DFT results

a-InGaZnO₄ (cooling rate 3 K/ps), In atom (bonded to 5 O; 2.61 Å from the defect) at interstitial H (charge +1; as a hydroxyl; nearest metals Zn at 2.5 Å, In at 2.6 Å, Ga at 2.9 Å, Zn at 2.9 Å and Zn at 3.1 Å) | HSE06 on r2SCAN geometries (remark: such values missed their lab check, which had only other elements; a learned potential made the glass; includes a lasting rearrangement of the glass) | C_Q(¹¹⁵In): -255 MHz